Computed values

[r2SCAN+rVV10//rev-vdW-DF2] chd adsorbed on Rh(111) precovered with 1.9 (EtCp) per nm², 1.57 nm² cell, chd: 1,3-cyclohexadiene (remark: the same calculation in rev-vdW-DF2 missed its lab check on clean surfaces; the slab's lower magnetic state isn't used): chemisorption or physisorption energy (negative if bound) = -2.36 eV
[DFT (r2SCAN)] amorphous indium gallium zinc oxide with an atomic ratio of In:Ga:Zn = 10:1:1, O atom (bonded to 3 In and 1 Ga at 1.82 to 2.46 Å), pristine, quenched model 6 (remark: such values missed their lab check; a learned potential made the glass; the sign means little, as η is near 1): ¹⁷O quadrupole coupling constant (C_Q) = -2.87 MHz, EFG asymmetry parameter η = 0.93
[r2SCAN ΔSCF on r2SCAN+rVV10 geometries] F-covered AlN(0001) (3 F per 4 topmost Al), C atom (in C2H5Zn; bonded to 2 H, C and Zn) of reacted ZnEt2 (split into C2H5Zn (on F) and C2H5 (on Al)), surface coverage 1.00 nm⁻² (remark: its lab check passed, but had no case like this; the slab has an unscreened polarization field; the slab's own field lowers the top's lines by roughly 0.55 eV against the substrate's; other products may be lower): BE(C 1s) relative to E_vac of the surface prior to adsorption (single-line experimental calibration) = 288.89 eV
[HSE06 ΔSCF on r2SCAN geometries] beta-Ga2O3 [C2/m], Be on Ga's site next to a vacancy of O, charge -1, on the O site with 3 Ga at 1.84 to 1.94 Å and the Ga site with 6 O at 1.94 to 2.07 Å, atom: Be with 3 O at 1.58 to 1.61 Å, part of the defect (remark: such values missed their lab check, which had only other elements): Be 1s core-level binding energy shift relative to substitutional Be on the Ga site in charge state -1 = 0.65 eV
[RPBE+D4] Co substituting for Cu at the coincidence interface of Al-terminated θ-CuAl2(001) with two sheets of graphene, solute density one per 1.08 nm², 3:20 coincidence cell, 15° rotation, graphene strained by 3.5% and -0.4% (remark: the same calculation in r2SCAN missed its lab check; an idealized interface, with no sites tried inside the graphene; its dispersion energy is unsure; its electronic state is unsure): free-surface minus interface segregation energy per solute atom (Rice-Wang, negative = embrittling), with the solute on the CuAl2 fracture surface = -0.04 eV
[r2SCAN+rVV10] a single Re adatom on Pt(111) (remark: this method missed its lab check on barriers): adatom migration barrier for hopping in the most favorable direction = 0.411 eV
[DFT (r2SCAN)] coherent Rh(111)/Ru(0001) interface doped with Ti, A = 0.75 nm² per solute, coincidence lattice of 1:1 surface meshes, azimuthal rotation 0°, Ru strained by -0.6% and -0.6% (remark: this method missed its lab check; an idealized interface, with no sites tried inside the Ru; the host has moments that may be an artifact; the conductor would break within itself first): Rice-Wang embrittlement energy per solute atom, signed negative for embrittlers and positive for cohesion enhancers, solute ending up on the Ru fracture surface = 1.73 eV, segregation-induced change in ideal work of fracture per unit area, solute ending up on the Ru fracture surface = 0.37 J m⁻²
[r2SCAN+rVV10] substrate-free SnO2 film (tetragonal rutile, P42/mnm) with (001) orientation and 10 layers of cations, 1 HF(ads) per side per cell, cell area 23 Å² (remark: the same calculation in HSE06 missed its lab check; sensitive to the arrangement of H; the k-mesh can miss a band edge): ionisation energy I from bulk Ev at the face with higher E_vac = 8.51 eV, IE from the bulk valence band edge (lower-E_vac face) = 8.45 eV
[TASK on r2SCAN geometries] InSb (F-43m) at a substitutional Se doping level of 9.0×10²⁰ cm⁻³ (Sb-site dopant fraction x = 6.25%), neutral dopants in a periodic supercell, lattice constants fixed at the undoped r2SCAN+rVV10 values, without SOC (remark: not checked against measurements; the Fermi level is uncertain; the sampled k-points may miss some valleys): Fermi energy EF above the conduction-band minimum (CBM) = 1.175 eV
[HSE06 on r2SCAN geometries] amorphous indium gallium zinc oxide with an atomic ratio of In:Ga:Zn = 2:3:1, Ga atom (bonded to 4 O; 3.78 Å from the defect) at an O vacancy (charge +2; the missing O was bonded to 1 In and 2 Ga; nearest metals Ga at 2.3 Å, Ga at 2.4 Å, In at 2.6 Å, Zn at 2.8 Å and Ga at 3.1 Å) (remark: such values missed their lab check; a learned potential made the glass; includes a lasting rearrangement of the glass; the sign means little, as η is near 1): nuclear quadrupole coupling constant C_Q of ⁷¹Ga = 18.8 MHz
[DFT (r2SCAN)] substitutional S at the Σ9 (221)[1-10] symmetric tilt grain boundary of fcc Cu, 1 S per 0.39 nm² of GB, tension ⊥ GB, 0 K, fixed lateral cell, 80-site bicrystal, min. lateral size 5.1 Å, GB–GB distance 12 Å, ε = 0 at the clean bicrystal's length: distance between the Cu-S neighbours that the load stretches most (at the highest stress) = 3.29 Å, largest empty-sphere radius at the maximum stress, measured to nuclear centres = 2.2 Å, max. lateral slip, neighbouring atoms, at peak stress = 0.2 Å
[DFT (r2SCAN)] As replacing Si at the NiSi2(111)/α-quartz SiO2(0001) coincidence interface (Si-terminated NiSi2, O-terminated SiO2), 1 solute per 0.88 nm², 7:4 surface unit cell match, twist angle 19.1°, SiO2 strain 2.4% and 2.4% (remark: not checked against measurements; an idealized interface, with no sites tried inside the SiO2; the partner has distorted): min E_seg vs. substitutional solute in bulk NiSi2 (E_seg < 0: segregation favored) = -1.20 eV
[r2SCAN+rVV10] a free-standing (100) film of 6 cation layers cut from antipolar orthorhombic (Pbca) Hf0.5Zr0.5O2, indexed on a 10.0 × 5.2 × 5.1 Å cell, Hf and Zr in alternate planes, with 1 NH3 taken up on each face per 27 Å² cell (remark: the same calculation in HSE06 missed its lab check; sensitive to the arrangement of H; the k-mesh can miss a band edge): ionization energy from the bulk VBM averaged over both surfaces = 5.78 eV
[optB88-vdW//rev-vdW-DF2] the reaction SiH2Cl2* → SiHCl2* + H* on Co/Si-terminated CoSi(100) precovered with 1.9 (Cp) per nm², 1.56 nm² cell (remark: not checked against measurements): ΔrE for separately adsorbed species = 0.09 eV
[HSE06-D3(BJ)//r2SCAN+rVV10] amorphous ZrF4, reaction ZrI3* + F* + HI(g) → ZrI4* + HF(g) at a top Zr atom (originally bonded to 6 F), 1.39 nm² cell (remark: not checked against measurements; one site of one small amorphous model): reaction energy for uptake of the ligand = 0.17 eV
[r2SCAN+rVV10 + harmonic transition-state theory on rescaled r2SCAN geometries and vibrations] NbAl3 (niobium trialuminide) [I4/mmm, No. 139], migration of the S interstitial, slowest diffusion direction, almost isotropic (remark: not checked against measurements; most of the impurity would be trapped at vacancies, so a measured diffusivity would be lower; reaching this path from the most stable site may cost more): log₁₀ D (D in m²/s) at 100 °C = -21.2, log₁₀ D (D in m²/s) at 400 °C = -14.1, log₁₀ D (D in m²/s) at 800 °C = -10.8, Arrhenius activation energy Ea of diffusion at 400 °C = 1.18 eV, base-10 logarithm of the Arrhenius prefactor for diffusion in m²/s at 400 °C = -5.2
[hybrid DFT (HSE06)] BN (boron nitride) [F-43m, No. 216], Si–C defect pair (Si_B–C_B), charge +1, spin 1/2, about Cs symmetry, nucleus: B with 4 N at 1.55 to 1.61 Å, 2.58 Å from the atom with the most spin, mean of 2 alike (remark: this charge is never the stable one; in a test radical the isotropic part was over 25% off the all-electron value): ¹¹B Fermi contact term A_iso = 4.27 MHz, b(¹¹B) (A∥ = a + 2b) = 1.22 MHz
[rev-vdW-DF2] bare WC(0001), ending in W, ordered monolayer of the amine C4H11N (R-NH2 → RNH2*, R = butyl), molecular coverage 3.9 nm⁻², 2 per periodic cell (remark: not checked against measurements): energy of reaction per attached molecule starting from the unfunctionalised substrate and the gas (negative if downhill) = -1.45 eV, reaction energy per unit area relative to the uncoated surface and gas-phase molecules (negative = favorable) = -5.7 eV/nm², bare-surface work function Φ0 = 5.12 eV
[RPBE on rescaled PBEsol geometries] Ir [Fm-3m], triangular 15-atom Ir islands on the (111) surface, unreconstructed, one layer high on the crystal's own sites, 6×6 cell, one bounded by A steps (square microfacets) and one by B steps (triangular microfacets) (remark: not checked against measurements; includes the corners and the periodic images): E(A-step island) − E(B-step island) = 1098 meV, [E(A-step island) − E(B-step island)]/(perimeter in atomic spacings) = 66.8 meV
[DD-RSH-CAM] stibnite antimony sulfide [Pnma, No. 62], P interstitial: shortest P–S separation, defect charge +5 = 1.98 Å, shortest P–S separation, defect charge +3 = 2.05 Å, shortest P–S separation, defect charge +1 = 2.07 Å, shortest P–S separation, defect charge -1 = 2.03 Å, shortest P–S separation, defect charge -3 = 2.06 Å
[binary-encounter-Bethe (BEB) theory on G0W0 levels//ωB97X-D3(BJ)] gaseous Me2CO, name: acetone (remark: not checked against measurements): total electron impact ionisation cross-section at 10 eV = 0.00398 Å², total electron impact ionisation cross-section at 12 eV = 0.181 Å², total electron impact ionisation cross-section at 15 eV = 0.687 Å², total electron impact ionisation cross-section at 20 eV = 2.61 Å², total electron impact ionisation cross-section at 30 eV = 5.74 Å², total electron impact ionisation cross-section at 50 eV = 8.55 Å²
[DD-PBE0 on HSE06 geometries] monoclinic hafnia [P2_1/c, No. 14], Y–Sn defect pair (Y_Hf–Sn_Hf), charge 0, spin 1/2, about C1 symmetry, nucleus: Sn with 6 O at 2.00 to 2.13 Å, part of the defect, 2.71 Å from the atom with the most spin (remark: the isotropic part lacks core polarization): isotropic ¹¹⁹Sn hyperfine coupling constant A_iso = 94.1 MHz, ¹¹⁹Sn dipolar hyperfine coupling T (A∥ = a_iso + 2T) = 5.66 MHz
[hybrid DFT (HSE06)] diffusion of the O vacancy along the (01-12) twin boundary in corundum Al2O3, charge state q = 0 (remark: the same calculation in r2SCAN missed its lab check; not relaxed in its magnetic state): migration energy along [01-1-1] = 3.54 eV, excess migration barrier over bulk for the easiest direction = -1.22 eV, migration barrier in the easiest direction minus the bulk's, plus the segregation energy = -1.35 eV
[ωB97M-V/SMD//B3LYP-D4] the aqueous cleavage of the Si-Si bond of SiH3-SiH3 (a cluster model of silicon) by F⁻, 6 further explicit waters, etchant at 1 mol/L, associative path (remark: this method missed its lab check): ΔG of the reactant complex vs. separated reactants (25 °C) = 19.8 kJ mol⁻¹, Gibbs free energy of the first transition state (Si-F bond formation) relative to the separated reactants at 25 °C = 57.9 kJ mol⁻¹, relative Gibbs energy of intermediate 1 (adduct, 25 °C, separated reactants = 0) = 50.7 kJ mol⁻¹, ΔG of the second intermediate vs. separated reactants (bond broken, new group bound to the center, 25 °C) = 78.1 kJ mol⁻¹, ΔG(INT3) vs. separated reactants (bond broken, new group on the center, 25 °C) = 76.1 kJ mol⁻¹, Gibbs free energy change from the separated reactants to the product complex at 25 °C = -49.3 kJ mol⁻¹